Computed values

crystal & symmetry & case & method & remark & isotropic ²⁷Al HFCC [MHz] & ²⁷Al dipolar hyperfine coupling b (A$_∥$ = a$_{iso}$ + 2b) [MHz] \\
\hline
w-aluminum nitride & - & S$_{\mathrm{N}}$-Ti$_{\mathrm{Al}}$ complex, charge 0, spin 1, about C3v symmetry, nucleus: Al with 4 N at 1.86 to 1.94 Å, 2.72 Å from the atom with the most spin, mean of 3 alike & PBEsol on HSE06 geometries & the isotropic part lacks core polarization & 5.25 & 0.71 \\
α-alumina & - & Ga$_{\mathrm{Al}}$-Y$_{\mathrm{Al}}$ complex, charge +1, spin 1/2, about C1 symmetry, nucleus: Al with 6 O at 1.84 to 1.98 Å, 1.87 Å from the atom with the most spin & DD-PBE0 on HSE06 geometries & the isotropic part lacks core polarization & -21.4 & 0.99 \\
ordered Hf$_{0.5}$Zr$_{0.5}$O$_2$ & Pc, No. 7 & Al$_{\mathrm{Hf}}$-Y$_{\mathrm{Hf}}$ complex, polar orthorhombic phase, Hf and Zr in alternate (001) planes, charge -1, spin 1/2, about C1 symmetry, nucleus: Al with 6 O at 1.90 to 2.01 Å, part of the defect, 1.9 Å from the atom with the most spin & r2SCAN on HSE06 geometries & this charge is never the stable one; the isotropic part lacks core polarization & -27.5 & 0.78 \\